First-principles data

Compound & Symmetry & Case & Theory & Remark & Result \\
\hline
SrPdAg4 & P-6m2 & - & HSE & - & electronic density of states near the Fermi level (within about 0.4 eV) 0.250 states/eV per atom \\
AgPt5Mg6 & P2/m & (001)-oriented surface, 6.8 Å film & r²SCAN & - & average nearest-neighbor distance 2.687 Å; slab thickness d between the centres of the outermost atoms 4.833 Å; shortest interatomic distance 2.611 Å \\
SnCoF6 & R-3 & - & HSE12 & - & computed E_g 4.49 eV \\
Bi3Hg4K & P4/mmm & - & GGA-PBEsol & - & computed E_g 0.00 eV \\
HoH2O2Cl & P21/m & - & r²SCAN & - & net spin moment 0.67 μ_B/atom \\
Mg3PtAl3Ge2 & P-62m & - & HSE & doubtful: it includes the strain energy of another functional's geometry & heat of formation -0.52 eV atom⁻¹ \\
La5PAs4 & Immm & (010) surface, 9.1 Å film & r²SCAN+D3(BJ)-ATM & - & surface energy per unit area 0.76 J m-2 \\
SrMn2Ge2 & Fmmm & - & PBEsol+DMFT & - & computed E_g 0.00 eV \\
Bi3Ti4Sb & R3 & - & GGA-PBEsol & - & heat of formation -0.30 eV atom⁻¹ \\
Mg4Te3S & Amm2 & - & HSE & doubtful: the cell and its end members may not have kept one structure & E_mix (ref. MgTe and MgS, both P42/mnm) 36.71 meV/atom \\
TiTl2LiCl6 & - & (10-10)-oriented film, about 12 Å thick (on the ordered crystal's own axes), with F for the outermost Cl & GGA-PBEsol & - & average nearest-neighbor distance 2.398 Å; geometric thickness (center to center of the outermost atoms) 8.685 Å; nearest-neighbor distance between a substituted site and the rest of the film 1.862 Å \\
TiCu3O4 & P2/m & neutral Cu vacancy (site 3 of 3), 32-atom cell & HLE16 & - & total spin magnetic moment of the cell 2.999 Bohr magnetons; largest on-site spin moment 0.495 Bohr magnetons \\
GaInPdBa & R3m & (11-20)-oriented surface, 8.9 Å film & rMS-RPBEl & - & computed E_g 0.00 eV \\
Ni4ScMg & F-43m & Co substitutional on Ni, 1 in 16 & r²SCAN & - & lattice parameter a 6.797 Å; avg. dopant–NN distance (6 neighbors) 2.382 Å; volume change per atom 0.506 % \\
GaBAs2 & P3m1 & Cd substituting for Ga, 1 in 9 & r²SCAN & doubtful & substitution energy E_sub 1.20 eV \\
TiCoNiCu & P4mm & (110) surface, 4.2 Å film & r²SCAN & doubtful: it includes the strain energy of another functional's geometry & surface energy per unit area 1.98 J m-2 \\
GaNi3Pt4 & I4/mmm & (100)-oriented surface, 9.6 Å film & r²SCAN & doubtful & vacuum work function 5.04 eV \\
Ag2SiTe3 & Imm2 & (010)-oriented surface, 12.9 Å film & PET-OMat-S (machine-learned potential) & - & surface energy per unit area 0.13 J m-2 \\
SnGe3Pb5C & R3m & - & DFT-LDA & - & electronic density of states near the Fermi level (within about 0.4 eV) 0.425 states/eV per atom \\
SrLa5Ag6 & Cmmm & - & r²SCAN+SOC & doubtful: it includes the strain energy of another functional's geometry & heat of formation -0.26 eV atom⁻¹ \\
Ti2WNbO8 & Cmm2 & neutral vacancy on the Ti sublattice (site 1 of 2), 24-atom cell & r²SCAN & doubtful: the average over energy may be far from the value at the Fermi level itself, and can even change the other way & electronic density of states near the Fermi level (within about 0.4 eV) 0.229 states/eV per atom \\
Cd5ZnS3Se3 & R3 & neutral Cd vacancy (site 1 of 3), 24-atom cell & WC & doubtful: the moment doesn't fit the electron count, so bands are partly filled on this k-mesh & total spin magnetic moment of the cell 0.616 Bohr magnetons; largest on-site spin moment 0.084 Bohr magnetons \\
Cr4Nb5Ta7 & P-43m & - & PET-OMat-S (machine-learned potential) & - & heat of formation 0.07 eV atom⁻¹ \\
Ti2Ge & P4/nmm & neutral vacancy on the Ti sublattice (8-fold site), 24-atom cell & GGA-PBEsol & - & electronic density of states near the Fermi level (within about 0.4 eV) 0.921 states/eV per atom \\
CuGd3O6 & P-1 & - & HISS & - & net spin moment 2.10 μ_B/atom \\
SnAg2Se3 & Fdd2 & (010)-oriented surface, 12.8 Å film & GGA-PBEsol & - & average nearest-neighbor distance 2.544 Å; slab thickness d between the centres of the outermost atoms 11.26 Å; shortest interatomic distance 2.505 Å \\
SnW3S7Se & P3m1 & - & HISS & - & electronic density of states near the Fermi level (within about 0.4 eV) 0.018 states/eV per atom \\
Al3Ti2Hf2 & Cmmm & Na substitutional on Hf, 1 in 8 & r²SCAN+D3(BJ)-ATM & - & electronic density of states near the Fermi level (within about 0.4 eV) 0.634 states/eV per atom \\
NiPdPtSc & Pmmm & - & r²SCAN & - & lattice parameter a 3.776 Å; b 3.938 Å; cell parameter along the c axis 3.954 Å \\
Ca3Cu2Zn2P4 & P-3m1 & neutral Zn-on-P antisite (4-fold site), 44-atom cell, from the pure elements & DFT-LDA & doubtful: it includes the strain energy of another functional's geometry & defect formation enthalpy ΔH_f 2.48 eV \\
Li2CaGe & Fm-3m & neutral Li vacancy, 64-atom cell, from the pure elements & PET-MAD-S 1.6 (machine-learned potential) & - & defect formation enthalpy ΔH_f -0.20 eV \\
CrPd14Te & P4/mmm & neutral Pd vacancy (site 1 of 5), 32-atom cell & HSE & doubtful & total spin magnetic moment of the cell 1.748 Bohr magnetons \\